First-principles data

Compound  Space group  Case  Theory  Remark  Result
In2TiS5  P-1  -  HSE06  -  theoretical electronic band gap 1.55 eV
HgGa2SiAs4  I-42m  temperature: 300, grain: 50  HSE06  -  HSE06 lattice thermal conductivity κ_lat in the c direction at 300 K from the phonon Boltzmann equation 7.50 W/(m K); HSE06 lattice thermal conductivity for 50 nm grains normalized to the bulk value at 300 K 37 %
lead metaniobate (0001) surface  P-31m  -  r2SCAN  may be polar  surface energy γ 1.24 J/m2
brownmillerite-type Sr2Fe2O5  Ima2  -  r2SCAN  -  elastic shear modulus 55 GPa; Young's modulus (Y) 145 GPa
Pt8Si3B  Cm  -  r2SCAN  -  net magnetization 0.00 μ_B/atom
CaLaAgSeS2  Pnma  (013) surface  r2SCAN  -  surface energy γ 0.59 J/m2
Mo4O9F3  R3  -  r2SCAN  -  volume 13.9 Å³/atom
Pb2CdGeTe4  R-3m  -  r2SCAN+rVV10  -  E_f -0.34 eV per atom
layered LiTiO2  -  -  r2SCAN  -  volume 9.1 Å³/atom
MnTiN2  P2/c  -  r2SCAN  -  elastic shear modulus 99 GPa; Young's modulus (Y) 253 GPa
CsKIn2Sb8  P2  -  r2SCAN+rVV10  -  K0 16 GPa
delafossite silver aluminum oxide  R-3m  carriers: electrons  PBEsol, with HSE06's band energies  -  acoustic-phonon resistivity share ρac/ρ for electrons (nearest 5%) 20 %; m*_DOS (electrons, HSE06 bands) 0.66 m_0
Hf2TiO6  P42/mnm  temperature: 300  HSE06  -  κL along the highest-κL direction (BTE, HSE06, 300 K) 8.07 W/(m K); mean lattice contribution to the thermal conductivity at 300 K with all elements monoisotopic (Boltzmann equation, HSE06) 7.46 W/(m K); four-phonon scattering fraction for heat-carrying phonons at 300 K (BTE, HSE06) 11.3 %; HSE06 BTE mean free path Λ50 at 50% thermal conductivity accumulation at 300 K 20.7 nm; a-axis lattice thermal conductivity at 300 K (BTE, HSE06) 7.08 W/(m K); κ_lat along the b axis at 300 K from the phonon Boltzmann equation in HSE06 7.08 W/(m K)
Cs4Dy3BiS8  R-3m  -  r2SCAN  4f moments left out  net magnetization 0.00 μ_B/atom
Ag3NOF10 (20-1) surface  P1  -  r2SCAN+rVV10  -  surface energy γ 0.26 J/m2
Ga3AsS3  Cm  (010) surface  r2SCAN+rVV10  -  E_vac − E_VBM 5.91 eV